Simulation summary

cesium thallium bromide Cs4TlBr5 (I4, No. 79) / MACE-MPA-0 (machine-learned potential) / wavenumber of the lowest-lying optical phonon at the Brillouin zone centre (negative if imaginary): 28.47 cm⁻¹
ordered Si0.5Ge0.5 (P3m1, No. 156) / HSE06 hybrid DFT / calculated smallest valence-to-conduction band gap at the same k-point: 1.073 eV
PtTe5 (Cmmm), at 3 GPa / optPBE-vdW / N(E) within ~0.2 eV of EF: 0.357 states/eV per atom
BiNbO4 (I41/amd) / PET-OMAD-S (machine-learned potential) / Hill-averaged shear modulus GH: 32.18 GPa / VRH Young's modulus: 88.46 GPa / c11: 199.6 GPa / c12: 53.43 GPa / c13: 82.77 GPa / c33: 229.0 GPa
AgCuHgSnS4 (I-4, No. 82), under biaxial strain of +1.5% in the (100) plane, other dimensions fixed / r2SCAN meta-GGA / average nearest-neighbour interatomic distance: 2.403 angstrom / shortest bond length from Sn to its first coordination sphere: 2.455 angstrom / longest center-to-vertex distance in the Sn coordination polyhedron: 2.455 angstrom
indium gallium aluminum phosphide In2Ga3AlP6 (P-4m2, No. 115) / GFN1-xTB (tight binding) / Hill-averaged shear modulus GH: 34.32 GPa / VRH Young's modulus: 88.89 GPa / c11: 123.6 GPa / c12: 35.38 GPa / c13: 57.29 GPa / c33: 103.1 GPa
Ca2IrNi intermetallic (R3m, No. 160), fixed Sr2IrNi cell / r²SCAN+D3(BJ) / N(E) within ~0.2 eV of EF: 1.046 states/eV per atom / mean Fermi speed: 2.305 10⁵ m/s
Tl2HSI (P4mm, No. 99) / r²SCAN+SOC / formation enthalpy: -0.5 eV/atom
PdIn6 (P4/mmm) / r2SCAN meta-GGA / N(E) within ~0.2 eV of EF: 0.424 states/eV per atom
Ta2Nb3CN4 (P-6m2, No. 187) / PET-OMat-S (machine-learned potential) / c44: 180.7 GPa / ν (Hill average): 0.236 / aggregate compressional wave velocity VP: 7.427 km/s / speed of sound (shear waves, polycrystal): 4.368 km/s / elastic Debye temperature θD: 644.9 K
Mg3RhGa2 intermetallic (Immm, No. 71), uniaxial [100] strain of +2%, laterally clamped / mTASK / N(E) within ~0.2 eV of EF: 0.401 states/eV per atom
ordered Sn1.5Si1.5Pb (Amm2, No. 38), at p = 2 GPa / MACE-MPA-0 (machine-learned potential) / cell volume per atom: 29 A^3/atom